Calculated properties

Sn(NMe2)4 adsorbed on Si(100)-(2×1), with one OH and one H on each dimer, and every OH on the same side of the row, molecularly adsorbed at 0.85 per nm²
functional: r2SCAN+rVV10
remark: at best metastable, as a reacted form is lower in r2SCAN+rVV10
adsorption-induced deformation energy of the surface: 0.39 eV
ΔE_def of the adsorbate: 0.22 eV
interaction energy of the strained adsorbate and surface in the distortion/interaction analysis: -1.77 eV
change in nonlocal dispersion energy on adsorption: -0.59 eV